Calculated properties

Formula & System & Method & Remark & Most stable charge state for E$_F$ at the valence band maximum of orthorhombic HfO$_2$ [e] & Favored charge state at E$_F$ = E$_C$ of orthorhombic HfO$_2$ [e] \\
\hline
oxygen vacancy with an added chlorine atom near the interface of orthorhombic HfO$_2$(100) deposited on amorphous SiO$_2$ & 0.3 Å into the orthorhombic HfO2 from interface 1 & HSE06 hybrid DFT & one site in one model; shallow levels aren't counted; the passivant doesn't stay bonded at the defect; includes a wider rearrangement of the stack; its depth differs with its charge & 3 & -1 \\
an O vacancy near the interface of orthorhombic HfO2(100) on amorphous Al2O3 & 1.9 Å into the amorphous Al2O3 from interface 2, at a site bonded to 3 Al & TASK & one site in one model; shallow levels aren't counted; a lower structure may be missing & 2 & 0.00 \\